Computed values

formula; functional; remark; result
junction between CdTe and Zn₀.₁₂₅Cd₀.₁₂₅Mg₀.₇₅S₀.₁₂₅Te₀.₈₇₅, coherently strained to (001)-oriented CdTe; HSE06+SOC; -; "conduction-band offset (Zn₀.₁₂₅Cd₀.₁₂₅Mg₀.₇₅S₀.₁₂₅Te₀.₈₇₅ minus CdTe) 0.594 eV; valence-band offset (CdTe minus Zn₀.₁₂₅Cd₀.₁₂₅Mg₀.₇₅S₀.₁₂₅Te₀.₈₇₅) 0.398 eV; computed bandgap of CdTe 1.27 eV; computed bandgap of Zn₀.₁₂₅Cd₀.₁₂₅Mg₀.₇₅S₀.₁₂₅Te₀.₈₇₅ 2.26 eV"
CsS(101) with a LiCl(100) overlayer, lattice match 2; r2SCAN+rVV10; -; "interfacial work of separation 0.146 J m-2; minimum interfacial distance 3.50 Å; interface dipole barrier 0.650 eV"
KF(100)/Sc₂S₃(001) junction; r2SCAN+rVV10 with HSE06 band edges; -; "valence-band offset (KF minus Sc₂S₃) -4.29 eV; conduction-band offset (KF minus Sc₂S₃) 2.18 eV"
junction between InGaAs (In fraction 0.6875) and AlAsSb (Sb fraction 0.375), coherently strained to (001)-oriented In₀.₇₅Al₀.₂₅As; HSE06+SOC; -; "conduction-band offset (AlAs₀.₆₂₅Sb₀.₃₇₅ minus In₀.₆₈₇₅Ga₀.₃₁₂₅As) 0.946 eV; valence-band offset (In₀.₆₈₇₅Ga₀.₃₁₂₅As minus AlAs₀.₆₂₅Sb₀.₃₇₅) 0.0541 eV; computed bandgap of In₀.₆₈₇₅Ga₀.₃₁₂₅As 0.405 eV; computed bandgap of AlAs₀.₆₂₅Sb₀.₃₇₅ 1.41 eV"
ZnF₂(110)/HfS₂(0001) junction, lattice match 2; r2SCAN+rVV10 with HSE06 band edges; -; "valence-band offset (ZnF₂ minus HfS₂) -3.40 eV; conduction-band offset (ZnF₂ minus HfS₂) 0.905 eV"
FeSi(100) with a RbBr(100) overlayer; r2SCAN+rVV10; -; "interfacial work of separation 0.426 J m-2; minimum interfacial distance 2.60 Å; interface dipole barrier -1.97 eV"
Ag₄SiO₄(101) with a GeS(100) overlayer; r2SCAN+rVV10; -; "interfacial work of separation 0.969 J m-2; minimum interfacial distance 1.91 Å; interface dipole barrier -0.120 eV"
AlP(110)/CdGeAs₂(100) junction; r2SCAN+rVV10 with HSE06 band edges; -; "valence-band offset (AlP minus CdGeAs₂) -1.18 eV; conduction-band offset (AlP minus CdGeAs₂) 0.633 eV"
ScF₃(100) covered by Fe(100), lattice match 2; r2SCAN+rVV10 with HSE06 band edges; this method failed a lab check: a barrier's change between two metals on one substrate; "Schottky barrier height for electrons 1.70 eV; Schottky barrier height for holes 7.10 eV"
CaO(100) with a MgAg(110) overlayer, lattice match 2; r2SCAN+rVV10; this method failed a lab check: work of separation; interfacial work of separation 0.667 J m-2
Fe₃Al(100) with a VN(100) overlayer; r2SCAN+rVV10; -; minimum interfacial distance 1.88 Å
ZnIn₂Te₄(001) with a RbCaF₃(100) overlayer, lattice match 2; r2SCAN+rVV10; -; "interfacial work of separation 0.546 J m-2; minimum interfacial distance 2.18 Å; interface dipole barrier -1.90 eV"
AlSb(110) with a TiSi₂(021) (Cmcm) overlayer; r2SCAN+rVV10; this method failed a lab check: work of separation; interfacial work of separation 1.16 J m-2
Cu(110)/1L α-In₂Se₃ (tetrahedral In down); r2SCAN+rVV10 with HSE06 band edges; this method failed a lab check: a barrier's change between two contacts, against spectra; "Schottky barrier height for electrons 0.183 eV; Schottky barrier height for holes 1.36 eV"
Mg₂Sn(110) covered by ScS(100); r2SCAN+rVV10 with HSE06 band edges; this method failed a lab check: a barrier's change between two metals on one substrate; "Schottky barrier height for electrons 0.152 eV; Schottky barrier height for holes -0.111 eV"
Mg₃Sb₂(0001) with a CaF₂(111) overlayer; r2SCAN+rVV10; -; "interfacial work of separation 0.647 J m-2; minimum interfacial distance 1.94 Å; interface dipole barrier -0.997 eV"